compound & case & functional & remark & result \\
\hline
(101) surface of α-cristobalite SiO2 at a coverage of 4.9 OCH3 nm⁻² & reaction aniline → NHPh* + H* (by N-H scission, opening one of the surface's Si-O bonds), 1.63 nm² cell, gas at 10 Pa & transition-state theory on r2SCAN+rVV10 & this method missed its lab check on sticking probabilities; the product can fall back, so it assumes a further step that takes 1 s; with estimated vibrations & log10 of the net rate per site in s⁻¹, ignoring competing reactions (150 °C) -25.2; log10 of the net rate per site in s⁻¹, ignoring competing reactions (250 °C) -23.4; log10 of the net rate per site in s⁻¹, ignoring competing reactions (350 °C) -22.1; log10 of the net rate per site in s⁻¹, ignoring competing reactions (450 °C) -21.1 \\
amorphous HfO2 surface bearing 6.7 OH groups per nm² & reaction ZrCl4 → ZrCl3* + Cl*, 1.19 nm² cell, gas at 10 Pa & transition-state theory on HSE06-D3(BJ)//r2SCAN+rVV10 & r2SCAN+rVV10 missed its lab check on sticking probabilities; includes a surface proton's move; one patch of a glass that a learned potential made; the product can fall back, so it assumes a further step that takes 1 s & log10 of the net rate per site in s⁻¹, ignoring competing reactions (150 °C) -3.8; log10 of the net rate per site in s⁻¹, ignoring competing reactions (250 °C) -2.9; log10 of the net rate per site in s⁻¹, ignoring competing reactions (350 °C) -2.3; log10 of the net rate per site in s⁻¹, ignoring competing reactions (450 °C) -1.9 \\
bare (0001) face of ruthenium & reaction HfCp(NMe2)3 → C11H22HfN3* + H* (by C-H scission; HfCp(NMe2)3 = (cyclopentadienyl)tris(dimethylamido)hafnium) at a full inhibitor layer of trichloro(propyl)silane (bound by Si(nPr)Cl3 → SiC3H7Cl* + 2 Cl*; 1.3 per nm²), less one molecule per cell,, 1.57 nm² cell, gas at 10 Pa & transition-state theory on rev-vdW-DF2//r2SCAN+rVV10 & not checked against measurements; the inhibitors move aside, over an unknown barrier; with estimated vibrations & log10 of the net rate per site in s⁻¹, ignoring competing reactions (150 °C) 4.1; log10 of the net rate per site in s⁻¹, ignoring competing reactions (250 °C) 4.1; log10 of the net rate per site in s⁻¹, ignoring competing reactions (350 °C) 4.0 \\
bare Cu(111) & reaction SiMe2(C2H4CF3)(NMe2) → SiMe2(C2H4CF3)* + NMe2* (SiMe2(C2H4CF3)(NMe2) = (dimethylamino)dimethyl(3,3,3-trifluoropropyl)silane), 0.88 nm² cell, gas at 10 Pa & transition-state theory on r2SCAN+rVV10 & this method missed its lab check on sticking probabilities; crowded by its periodic images; the product can fall back, so it assumes a further step that takes 1 s; with estimated vibrations & log10 of the net rate per site in s⁻¹, ignoring competing reactions (150 °C) -9.6; log10 of the net rate per site in s⁻¹, ignoring competing reactions (250 °C) -8.9; log10 of the net rate per site in s⁻¹, ignoring competing reactions (350 °C) -9.8; log10 of the net rate per site in s⁻¹, ignoring competing reactions (450 °C) -10.5 \\
bare (110) face of tungsten & reaction HfCp(NMe2)3 → Hf(C5H5)(NMe2)2* + NMe2* (HfCp(NMe2)3 = (cyclopentadienyl)tris(dimethylamido)hafnium) at a full inhibitor layer of C6H6 (bound by C6H6 → C6H5* + ½ H2; 2.7 per nm²), 1.48 nm² cell, gas at 10 Pa & transition-state theory on rev-vdW-DF2//r2SCAN+rVV10 & not checked against measurements; from a constrained structure, not a true saddle; the final products' energy is unknown; the inhibitors move aside, over an unknown barrier; with estimated vibrations & log10 of the net rate per site in s⁻¹, ignoring competing reactions (150 °C) -34.0; log10 of the net rate per site in s⁻¹, ignoring competing reactions (250 °C) -28.9; log10 of the net rate per site in s⁻¹, ignoring competing reactions (350 °C) -25.3 \\
amorphous Al2O3 with 7.2 OH per nm² & reaction SiH3Me → SiH2Me* + H* (SiH3Me = methylsilane), 1.11 nm² cell, gas at 10 Pa & transition-state theory on r2SCAN+rVV10 & this method missed its lab check on sticking probabilities; includes a surface proton's move; one patch of a glass that a learned potential made; the product can fall back, so it assumes a further step that takes 1 s; the slab has a lower form; with estimated vibrations & log10 of the net rate per site in s⁻¹, ignoring competing reactions (150 °C) -18.7; log10 of the net rate per site in s⁻¹, ignoring competing reactions (250 °C) -17.9; log10 of the net rate per site in s⁻¹, ignoring competing reactions (350 °C) -17.3; log10 of the net rate per site in s⁻¹, ignoring competing reactions (450 °C) -16.9 \\
native oxide of tungsten, modeled as amorphous WO3 with 4.1 OH per nm² & reaction O-H* + Ru(tmm)(CO)3 → O-Ru(CO)3(tmm·H)* (Ru(tmm)(CO)3 = tricarbonyl(trimethylenemethane)ruthenium), 1.46 nm² cell, gas at 10 Pa & transition-state theory on rev-vdW-DF2//r2SCAN+rVV10 & this method missed its lab check on sticking probabilities; one patch of a glass that a learned potential made; the product can fall back, so it assumes a further step that takes 1 s & log10 of the net rate per site in s⁻¹, ignoring competing reactions (150 °C) -5.1; log10 of the net rate per site in s⁻¹, ignoring competing reactions (250 °C) -6.7; log10 of the net rate per site in s⁻¹, ignoring competing reactions (350 °C) -7.8; log10 of the net rate per site in s⁻¹, ignoring competing reactions (450 °C) -8.7 \\
amorphous Si3N4 with 4.3 NH2 and 4.3 NH per 100 Å² of surface & reaction N-H* + HBpin → N-B(pin)* + H2 (HBpin = pinacolborane), 1.16 nm² cell, gas at 10 Pa & transition-state theory on optB88-vdW//r2SCAN+rVV10 & r2SCAN+rVV10 missed its lab check on sticking probabilities; its edge-sharing tetrahedra may be unusually reactive; one patch of a glass that a learned potential made; the slab has a lower form & log10 of the net rate per site in s⁻¹, ignoring competing reactions (150 °C) -1.7; log10 of the net rate per site in s⁻¹, ignoring competing reactions (250 °C) -1.8; log10 of the net rate per site in s⁻¹, ignoring competing reactions (350 °C) -1.8; log10 of the net rate per site in s⁻¹, ignoring competing reactions (450 °C) -1.8 \\
pristine TiN(100) & reaction Ru(EtCp)(dmpd) → Ru(dmpd)* + EtCp* (Ru(EtCp)(dmpd) = (2,4-dimethylpentadienyl)(ethylcyclopentadienyl)ruthenium) at a full inhibitor layer of pyridine (bound by pyridine → C5H4N* + ½ H2; 4.5 per nm²), less one molecule per cell,, 1.78 nm² cell, gas at 10 Pa & transition-state theory on optB88-vdW//r2SCAN+rVV10 & not checked against measurements; from a constrained structure, not a true saddle; its electronic state is in doubt; the final products' energy is unknown; with estimated vibrations & log10 of the net rate per site in s⁻¹, ignoring competing reactions (150 °C) -65.1; log10 of the net rate per site in s⁻¹, ignoring competing reactions (250 °C) -52.9; log10 of the net rate per site in s⁻¹, ignoring competing reactions (350 °C) -44.6 \\
bare C54-TiSi2(001) & reaction Ru(tmm)(CO)3 → Ru(CO)3* + tmm* (Ru(tmm)(CO)3 = tricarbonyl(trimethylenemethane)ruthenium) at a full inhibitor layer of butanethiol (bound by BuSH → C4H9S* + H*; 5.1 per nm²), 1.57 nm² cell, gas at 10 Pa & transition-state theory on optB88-vdW//r2SCAN+rVV10 & not checked against measurements; a surface atom is drawn up, over an unknown barrier; from a constrained structure, not a true saddle; its electronic state is in doubt; other bonds change too; the final products' energy is unknown; the slab has a lower form; with estimated vibrations & log10 of the net rate per site in s⁻¹, ignoring competing reactions (150 °C) -37.0; log10 of the net rate per site in s⁻¹, ignoring competing reactions (250 °C) -30.4; log10 of the net rate per site in s⁻¹, ignoring competing reactions (350 °C) -25.8 \\
amorphous TiO2 surface bearing 4.1 OH groups per nm² & reaction O-H* + HfCl4 → O-HfCl3* + HCl at a full inhibitor layer of pyridine (bound by pyridine + H* → C5H6N*; 1.4 per nm²), 1.46 nm² cell, gas at 10 Pa & transition-state theory on HSE06-D3(BJ)//r2SCAN+rVV10 & not checked against measurements; from a constrained structure, not a true saddle; includes a rearrangement of the surface; one patch of a glass that a learned potential made; the reference layer relaxed to a lower form; with estimated vibrations & log10 of the net rate per site in s⁻¹, ignoring competing reactions (150 °C) 2.9; log10 of the net rate per site in s⁻¹, ignoring competing reactions (250 °C) 4.1; log10 of the net rate per site in s⁻¹, ignoring competing reactions (350 °C) 4.1 \\